First-principles data

[rVV10] WMoSSe3 (P2/m), sheet, 2 layers: electron affinity (EA) = 4.33 eV
[SevenNet-l3i5 (machine-learned potential)] zinc-blende GaP (F-43m), Cu substituting for Ga, 1 in 27: substitutional energy = 1.19 eV
[hybrid DFT (HSE06)] Ba3Ga4Si2 (C2/m), (110) surface, 16.2 Å film (remark: doubtful: it includes the strain energy of another functional's geometry): surface energy per unit area = 0.82 J/m²
[TM] FeN2 (Pnnm): density of states N(E) averaged over approximately E_F ± 0.2 eV = 0.633 states/eV per atom
[r2SCAN+rVV10] Hf2TaIr (P4/mmm), (110) surface, 4.6 Å film: calculated energy band gap = 0.00 eV
[r2SCAN+SOC] Rh2V (Pnma, #62), (100) surface plane, film 10.3 angstroms in thickness: WF = 4.40 eV
[DFT (r2SCAN)] Nb3S4 (P-3m1, #164), Sb atom occupying a Nb lattice site (site 1 of 2), substitution level 1/12 (remark: doubtful: it includes the strain energy of another functional's geometry): substitutional energy = 4.68 eV
[PET-OMat-S (machine-learned potential)] GaB7In4P8As4 (Fmm2): G_VRH = 54.38 GPa, aggregate Young's modulus Y (VRH) = 137.6 GPa, maximum zone-centre vibrational frequency of the computational cell = 657.9 cm-1, mixing energy relative to Ga2InP2As and B2InP2As in the Pmm2 structure = 33.98 meV atom⁻¹, Voigt-Reuss-Hill Poisson ratio ν_VRH = 0.265, estimated Vickers hardness (empirical correlation) = 8.212 GPa
[PET-MAD-S 1.6 (machine-learned potential)] PbSnCd2As2Sb2 (C2, #5): average volume per atom = 32.2 A^3/atom
[r2SCAN+rVV10] Ni3Pt2La (P6/mmm, #191): density of states N(E) averaged over approximately E_F ± 0.4 eV = 0.778 states/eV per atom, spin polarization near the Fermi level = -44.69 %, largest local magnetic moment (spin contribution) = 0.627 μ_B
[DFT (r2SCAN)] InMn4Hf (F-43m, #216): density of states N(E) averaged over approximately E_F ± 0.4 eV = 0.605 states/eV per atom, spin polarization near the Fermi level = -5.08 %, largest local magnetic moment (spin contribution) = 3.639 μ_B
[hybrid DFT (HSE06)] YSc3Al4N8 (Cm): calculated largest energy gap near the Fermi level = 2.002 eV, calculated ε(lowest unoccupied) − ε(highest occupied) = 2.002 eV
[TM] Sn3HfS4Se4 (Cm, #8), ultrathin sheet, 2 ML: electron affinity (EA) = 5.68 eV
[rVV10] SiTe (P-3m1), sheet, 1 layer: cleavage energy E_cl = 0.38 J/m²
[r2SCAN+rVV10] MoZrN2 (P31m, #157), neutral Zr antisite on the Mo site (6-fold site), 36-atom supercell: calculated ε(lowest unoccupied) − ε(highest occupied) = 0.000 eV
[PET-OMat-S (machine-learned potential)] TaNbCrFe (P4mm): elastic stiffness coefficient c44 = 55.96 GPa, Voigt-Reuss-Hill Poisson ratio ν_VRH = 0.338, v_L (polycrystal) = 5.220 km s⁻¹, polycrystalline transverse sound velocity = 2.583 km s⁻¹, Debye temperature derived from elastic moduli = 353.4 K
[hybrid DFT (HSE06)] ordered W0.75Mo0.25Se0.25Te1.75 (P3m1, #156), neutral W vacancy (site 2 of 3), 36-atom supercell: calculated ε(lowest unoccupied) − ε(highest occupied) = 0.000 eV, net spin magnetic moment per cell = 2 μ_B, largest local magnetic moment (spin contribution) = 0.259 μ_B
[r2SCAN+rVV10] YBr3, neutral Br antisite on the Y site in a sheet, in the bromine-rich limit, using a cell of 32 atoms (remark: doubtful: it includes the strain energy of another functional's geometry): ΔE_f = 1.58 eV
[MGGAC] MoTa2Si2C5 (P3m1, #156): density of states N(E) averaged over approximately E_F ± 0.4 eV = 0.411 states/eV per atom
[DFT-PBEsol] Ga2V3 (P4/mbm, #127): lowest optical phonon frequency at Γ (imaginary shown as negative) = 95.25 cm-1
[OFR2] Pd3La3Cd2Li (Amm2, #38) (remark: doubtful: it includes the strain energy of another functional's geometry): mixing energy relative to LiLaPd and CdLaPd in the P-62m structure = 3.904 meV atom⁻¹
[PET-OMAD-S (machine-learned potential)] GaInHf6N (P3m1, #156): G_VRH = 51.37 GPa, aggregate Young's modulus Y (VRH) = 134.9 GPa, maximum zone-centre vibrational frequency of the computational cell = 517.1 cm-1, mixing energy relative to Hf6In2N and Hf6Ga2N in the P-3m1 structure = 8.187 meV atom⁻¹, Voigt-Reuss-Hill Poisson ratio ν_VRH = 0.313, v_L (polycrystal) = 3.850 km s⁻¹
[hybrid DFT (HSE06)] RuMnNbTi (P4mm, #99), (110) surface plane, film 15.0 angstroms in thickness (remark: doubtful: it includes the strain energy of another functional's geometry): surface energy per unit area = 3.14 J/m²
[r2SCAN+SOC] Zn2Cu2Mg3P4 (P-3m1, #164), S atom occupying a P lattice site (3-fold site), substitution level 1/12: density of states N(E) averaged over approximately E_F ± 0.4 eV = 0.144 states/eV per atom